Simulation summary

| compound | symmetry | system | method | remark | result |
|---|---|---|---|---|---|
| Sr<sub>4</sub>Li<sub>4</sub>As<sub>3</sub>P | Pm, monoclinic | at 3 GPa | PBEsol+D3(BJ) | - | hole eff. mass (directional harmonic avg.) 0.305 mₑ |
| beta-TaLi<sub>3</sub>O<sub>4</sub> | C2/c, monoclinic | +2% uniaxial strain along [001], other dimensions held | DFT (PBEsol) | doubtful | hole eff. mass (directional harmonic avg.) 1.989 mₑ |
| Hg<sub>2</sub>PbMg<sub>2</sub>Te<sub>5</sub> | R3m, rhombohedral | - | r2SCAN meta-GGA | - | hole eff. mass (directional harmonic avg.) 0.144 mₑ |
| Al<sub>2</sub>Ga<sub>2</sub>NP<sub>3</sub> | Cm, monoclinic | +1% biaxial strain in the (100) plane | TASK | - | hole eff. mass (directional harmonic avg.) 0.306 mₑ |
| C<sub>6</sub>H<sub>5</sub>N<sub>3</sub>OS | P2<sub>1</sub>, monoclinic | at 6 GPa | N12 | doubtful | hole eff. mass (directional harmonic avg.) 2.974 mₑ |
| monoclinic C12H8AgN5O3 | C2 | 1.5 GPa | r2SCAN+D3(BJ) | doubtful | hole eff. mass (directional harmonic avg.) 3.972 mₑ |
| FeNaRb<sub>2</sub>Br<sub>6</sub> | Fm-3m, cubic | - | r2SCAN meta-GGA | not the ground state; doubtful | hole eff. mass (directional harmonic avg.) 1.169 mₑ |
| Li3VTe4 | P-43m | - | DFT (PBEsol) | - | hole eff. mass (directional harmonic avg.) 1.054 mₑ; elastic tensor component C<sub>11</sub> 18.68 GPa; elastic tensor component C<sub>12</sub> 2.32 GPa; elastic tensor component C<sub>44</sub> -0.05 GPa |
| SnHg3S4 | P-43m | +1% biaxial strain in the (001) plane | DFT-LDA | doubtful: the gap is so narrow that the bands may be inverted | hole eff. mass (directional harmonic avg.) 0.994 mₑ |
| Be2PN3 | Cmc21 | - | DFT (PBEsol) | - | hole eff. mass (directional harmonic avg.) 0.967 mₑ |
| SiCl<sub>3</sub> | R-3, rhombohedral | +1.5% shear strain between [1-100] and [11-20] | r2SCAN+D3(BJ) | doubtful | hole eff. mass (directional harmonic avg.) 2.322 mₑ |
| C9H5N | P-1 | at 2 GPa | r2SCAN+D3(BJ) | - | hole eff. mass (directional harmonic avg.) 2.836 mₑ |
| NaIF | I4/mmm, tetragonal | - | r2SCAN meta-GGA | - | hole eff. mass (directional harmonic avg.) 0.790 mₑ |
| Al<sub>6</sub>InP<sub>7</sub> | R3m, rhombohedral | -2% uniaxial strain along [11-20] | r2SCAN meta-GGA | - | hole eff. mass (directional harmonic avg.) 0.409 mₑ; elastic strain energy 3.555 meV/atom; σ (uniaxial, tension positive) -2.699 GPa |
| C<sub>16</sub>F<sub>8</sub>I<sub>2</sub> | P2<sub>1</sub>/c, monoclinic | at 2 GPa | r2SCAN+D3(BJ) | doubtful | hole eff. mass (directional harmonic avg.) 2.639 mₑ |
| delafossite YCuO2 | R-3m | +2% biaxial strain in the (0001) plane | OFR2 | doubtful | hole eff. mass (directional harmonic avg.) 1.680 mₑ |